PBEsol+DMFT gives Ni4Pd4Fe in I4/mmm (-3% biaxial strain parallel to (110)) a largest screened d-shell local moment in the paramagnetic phase of 2.888 μB and a largest unscreened (instantaneous) d-shell local moment of 3.016 μB. PBEsol+DMFT predicts that Ga2HgMnSr in P4/mmm has a largest screened d-shell local moment in the paramagnetic phase of 1.447 μB, a largest unscreened (instantaneous) d-shell local moment of 2.400 μB and a ratio of the quasiparticle effective mass to the band mass of 3.308. PBEsol+DMFT predicts that B2 PtTi in Pm-3m (at 16 GPa) has a largest screened d-shell local moment in the paramagnetic phase of 0.221 μB, a largest unscreened (instantaneous) d-shell local moment of 1.609 μB and a ratio of the quasiparticle effective mass to the band mass of 1.179. PBEsol+DMFT predicts that Mg6FeGe2 in P-62m (-1.5% biaxial strain parallel to (11-20)) has a largest screened d-shell local moment in the paramagnetic phase of 1.372 μB, a largest unscreened (instantaneous) d-shell local moment of 1.947 μB and a ratio of the quasiparticle effective mass to the band mass of 3.224. PBEsol+DMFT gives Mn2HfAs2 in I4/mmm a largest screened d-shell local moment in the paramagnetic phase of 0.445 μB, a largest unscreened (instantaneous) d-shell local moment of 1.935 μB and a ratio of the quasiparticle effective mass to the band mass of 1.460. PBEsol+DMFT predicts that PdIn2F5 in P4/mmm (+2% biaxial strain in the (001) plane) has a largest screened d-shell local moment in the paramagnetic phase of 1.655 μB and a largest unscreened (instantaneous) d-shell local moment of 1.737 μB. PBEsol+DMFT gives Cu2Au2O3 in I4_1/amd a largest screened d-shell local moment in the paramagnetic phase of 0.850 μB and a largest unscreened (instantaneous) d-shell local moment of 0.946 μB. PBEsol+DMFT predicts that NbTi3B4 in R-3m has a largest screened d-shell local moment in the paramagnetic phase of 0.066 μB, a largest unscreened (instantaneous) d-shell local moment of 1.640 μB and a ratio of the quasiparticle effective mass to the band mass of 1.065. PBEsol+DMFT gives Al3Ni2Co in P-3m1 a largest screened d-shell local moment in the paramagnetic phase of 0.312 μB, a largest unscreened (instantaneous) d-shell local moment of 1.333 μB and a ratio of the quasiparticle effective mass to the band mass of 1.400. PBEsol+DMFT predicts that VMnInF6 in P312 (-2.4% uniaxial strain parallel to [11-20]) has a largest screened d-shell local moment in the paramagnetic phase of 4.912 μB and a largest unscreened (instantaneous) d-shell local moment of 4.921 μB. PBEsol+DMFT predicts that CoFeSi in P6_3/mmc has a largest screened d-shell local moment in the paramagnetic phase of 1.391 μB, a largest unscreened (instantaneous) d-shell local moment of 2.088 μB and a ratio of the quasiparticle effective mass to the band mass of 2.807. PBEsol+DMFT gives HfMnAu6 in C2/m (+3.6% uniaxial strain along [010], other dimensions held) a largest screened d-shell local moment in the paramagnetic phase of 3.926 μB and a largest unscreened (instantaneous) d-shell local moment of 4.000 μB. PBEsol+DMFT gives Ni in Fm-3m (under biaxial strain of +1.5% in the (110) plane, other dimensions fixed) a largest screened d-shell local moment in the paramagnetic phase of 0.328 μB, a largest unscreened (instantaneous) d-shell local moment of 1.041 μB and a ratio of the quasiparticle effective mass to the band mass of 2.308. PBEsol+DMFT gives CuSiS2Se in C2/m a largest screened d-shell local moment in the paramagnetic phase of 0.085 μB, a largest unscreened (instantaneous) d-shell local moment of 0.462 μB and a ratio of the quasiparticle effective mass to the band mass of 1.056. PBEsol+DMFT gives NiGeS3 in P-31m a largest screened d-shell local moment in the paramagnetic phase of 0.524 μB, a largest unscreened (instantaneous) d-shell local moment of 1.195 μB and a ratio of the quasiparticle effective mass to the band mass of 1.718. PBEsol+DMFT predicts that Nb12MoW3 in I4/mmm (+1% biaxial strain in the (001) plane) has a largest screened d-shell local moment in the paramagnetic phase of 0.120 μB, a largest unscreened (instantaneous) d-shell local moment of 1.767 μB and a ratio of the quasiparticle effective mass to the band mass of 1.091. PBEsol+DMFT predicts that Al2FeVMn2Ti2 in P-4m2 has a largest screened d-shell local moment in the paramagnetic phase of 2.220 μB and a largest unscreened (instantaneous) d-shell local moment of 2.780 μB. PBEsol+DMFT predicts that Cd2WNbN4 in P-6m2 has a largest screened d-shell local moment in the paramagnetic phase of 0.259 μB, a largest unscreened (instantaneous) d-shell local moment of 1.571 μB and a ratio of the quasiparticle effective mass to the band mass of 1.188. PBEsol+DMFT gives FeTa2Si2 in P4/mbm a largest screened d-shell local moment in the paramagnetic phase of 0.120 μB, a largest unscreened (instantaneous) d-shell local moment of 1.693 μB and a ratio of the quasiparticle effective mass to the band mass of 1.104. PBEsol+DMFT predicts that Cu3ScO6 in Cmmm has a largest screened d-shell local moment in the paramagnetic phase of 0.402 μB, a largest unscreened (instantaneous) d-shell local moment of 1.012 μB and a ratio of the quasiparticle effective mass to the band mass of 1.639. PBEsol+DMFT predicts that ZnIr2Mn in Fm-3m (remark: not the ground state) has a largest screened d-shell local moment in the paramagnetic phase of 3.202 μB and a largest unscreened (instantaneous) d-shell local moment of 3.440 μB. PBEsol+DMFT predicts that Fe4CoSn4 in I4/m has a largest screened d-shell local moment in the paramagnetic phase of 1.611 μB, a largest unscreened (instantaneous) d-shell local moment of 2.247 μB and a ratio of the quasiparticle effective mass to the band mass of 3.288. PBEsol+DMFT predicts that V2Hf2S5Se3 in Pm has a largest screened d-shell local moment in the paramagnetic phase of 1.016 μB, a largest unscreened (instantaneous) d-shell local moment of 1.970 μB and a ratio of the quasiparticle effective mass to the band mass of 1.790. PBEsol+DMFT gives MnAl in P4/mmm (+1.5% uniaxial strain along [110]) a largest screened d-shell local moment in the paramagnetic phase of 2.254 μB and a largest unscreened (instantaneous) d-shell local moment of 2.751 μB. PBEsol+DMFT predicts that WZrTiSe6 in Cm has a largest screened d-shell local moment in the paramagnetic phase of 0.091 μB, a largest unscreened (instantaneous) d-shell local moment of 1.508 μB and a ratio of the quasiparticle effective mass to the band mass of 1.031. PBEsol+DMFT predicts that Cr4Al2SiC in P-6m2 (at 6 GPa) has a largest screened d-shell local moment in the paramagnetic phase of 0.963 μB, a largest unscreened (instantaneous) d-shell local moment of 2.220 μB and a ratio of the quasiparticle effective mass to the band mass of 1.716. PBEsol+DMFT predicts that epsilon-TiO has a largest screened d-shell local moment in the paramagnetic phase of 0.040 μB, a largest unscreened (instantaneous) d-shell local moment of 1.475 μB and a ratio of the quasiparticle effective mass to the band mass of 1.215. PBEsol+DMFT predicts that Ba2CoPtN in P4/mmm (remark: not the ground state) has a largest screened d-shell local moment in the paramagnetic phase of 1.663 μB and a largest unscreened (instantaneous) d-shell local moment of 1.998 μB. PBEsol+DMFT predicts that Mn3N in P-6m2 has a largest screened d-shell local moment in the paramagnetic phase of 0.329 μB, a largest unscreened (instantaneous) d-shell local moment of 2.116 μB and a ratio of the quasiparticle effective mass to the band mass of 1.466. PBEsol+DMFT gives isoferroplatinum (Pt3Fe) (10 GPa) (remark: not the ground state) a largest screened d-shell local moment in the paramagnetic phase of 2.854 μB and a largest unscreened (instantaneous) d-shell local moment of 3.005 μB. PBEsol+DMFT predicts that Al5Ni2Co2Ir in R3m has a largest screened d-shell local moment in the paramagnetic phase of 0.429 μB, a largest unscreened (instantaneous) d-shell local moment of 1.345 μB and a ratio of the quasiparticle effective mass to the band mass of 1.500. PBEsol+DMFT gives NiTi3S6 in R-3 a largest screened d-shell local moment in the paramagnetic phase of 0.314 μB, a largest unscreened (instantaneous) d-shell local moment of 1.503 μB and a ratio of the quasiparticle effective mass to the band mass of 1.454.